Simulation summary

compound & symmetry & case & method & remark & surface energy [J m-2] \\
\hline
Y$_{6}$PdBi$_{2}$ & P$\bar{6}$2m & (10$\bar{1}$0) facet, 7.2 Å film & SOGGA & doubtful: it includes the strain energy of another functional's geometry & 1.00 \\
MgZrPtPd & F$\bar{4}$3m & (110) facet, 9.2 Å film & PET-OMAD-S (machine-learned potential) & - & 1.35 \\
V$_{4}$Cr$_{3}$ & Cm & (010) facet, 7.2 Å film & HSE06 hybrid DFT & doubtful: it includes the strain energy of another functional's geometry & 3.31 \\
YAu$_{3}$Ga$_{2}$ & C2/m & (100) facet, 15.2 Å film & PET-MAD-S 1.6 (machine-learned potential) & - & 1.14 \\
In$_{3}$Se & R$\bar{3}$m & (11$\bar{2}$0) facet, 7.8 Å film & GGA-PBEsol & - & 0.40 \\
Ti$_{4}$SnTe$_{8}$ & F$\bar{4}$3m & (001) facet, 11.2 Å film & r2SCAN meta-GGA & doubtful & 0.19 \\
Rb$_{2}$CdF$_{2}$Cl$_{2}$ & I4/mmm & (100) facet, 9.1 Å film & r2SCAN+D3(BJ)-ATM & - & 0.37 \\
Cr3Rh7 & C2/m & (110) surface, 14.4 Å film & vdW-DF-cx & not the ground state; doubtful: it includes the strain energy of another functional's geometry & 3.15 \\
Rh3Pt & P63/mmc & (0001) surface, 6.6 Å film & r2SCAN meta-GGA & - & 1.98 \\
ScZrN$_{2}$ & P4/mmm & (110) facet, 9.0 Å film & HSE06 hybrid DFT & doubtful: it includes the strain energy of another functional's geometry & 1.46 \\
Sc$_{2}$Cu$_{2}$In & P4/mbm & (100) facet, 3.6 Å film & r2SCAN meta-GGA & - & 1.52 \\
HfPdNi & I4mm & (110) surface, 9.3 Å film & r2SCAN meta-GGA & - & 1.71 \\
Nb$_{5}$Mo & P4/mmm & (110) facet, 6.9 Å film & r2SCAN meta-GGA & - & 2.40 \\
Y$_{3}$Al & Pm$\bar{3}$m & (111) facet, 10.9 Å film & DFT-LDA & doubtful: it includes the strain energy of another functional's geometry & 1.18 \\
LaRuIrP$_{2}$ & P4/nmm & (100) facet, 4.2 Å film & r2SCAN meta-GGA & - & 1.46 \\
Rh$_{4}$Pt$_{5}$Zn & P4/mmm & (101) facet, 5.4 Å film & BEEF-vdW & doubtful: it includes the strain energy of another functional's geometry & 1.81 \\
LaPtPdGa$_{2}$ & P4/nmm & (100) facet, 6.5 Å film & GGA-PBEsol & - & 1.28 \\
Nb$_{2}$MoZn & P4/mmm & (110) facet, 11.5 Å film & r2SCAN meta-GGA & - & 2.33 \\
La$_{3}$BiS$_{2}$ & P$\bar{3}$m1 & (11$\bar{2}$0) facet, 4.3 Å film & vdW-DF-C09 & doubtful: it includes the strain energy of another functional's geometry & 1.12 \\
SrMg$_{6}$La$_{5}$ & Immm & (100) facet, 8.3 Å film & HSE06 hybrid DFT & doubtful: it includes the strain energy of another functional's geometry & 0.75 \\
RbScS$_{2}$ & R$\bar{3}$m & (11$\bar{2}$0) facet, 11.4 Å film & HISS & doubtful: it includes the strain energy of another functional's geometry & 0.55 \\
IrGeP & Pmn2$_{1}$ & (010) facet, 10.8 Å film & PET-OMat-S (machine-learned potential) & - & 1.79 \\
Pd$_{6}$Sb$_{2}$P & P$\bar{6}$2m & (10$\bar{1}$0) facet, 12.0 Å film & HSE06 hybrid DFT & doubtful: it includes the strain energy of another functional's geometry & 0.68 \\
Fr3Bi & Fm-3m & (110) surface, 6.6 Å film & r2SCAN meta-GGA & - & 0.12 \\
NbV2Mo & P4/mmm & (110) surface, 8.7 Å film & r2SCAN meta-GGA & - & 2.51 \\
Ti$_{4}$Fe$_{2}$As$_{3}$ & Amm2 & (010) facet, 22.1 Å film & GGA-PBEsol & - & 2.28 \\
Rb2In2As2O & C2/m & (010) surface, 4.3 Å film & r2SCAN meta-GGA & - & 0.49 \\
Ni$_{2}$AgAl$_{3}$ & P3m1 & (11$\bar{2}$0) facet, 4.2 Å film & GGA-PBEsol & - & 1.60 \\
TiCoGe$_{2}$ & P4/nmm & (100) facet, 9.2 Å film & optPBE-vdW & doubtful: it includes the strain energy of another functional's geometry & 1.69 \\
WIrCo$_{2}$ & Cmcm & (010) facet, 8.9 Å film & HSE06 hybrid DFT & doubtful: it includes the strain energy of another functional's geometry & 3.14 \\
TiMo$_{3}$ & Cmmm & (010) facet, 9.0 Å film & PET-OMAD-S (machine-learned potential) & - & 2.64 \\
Ag$_{2}$In$_{3}$Bi & Fmm2 & (110) facet, 7.4 Å film & SevenNet-l3i5 (machine-learned potential) & - & 0.40 \\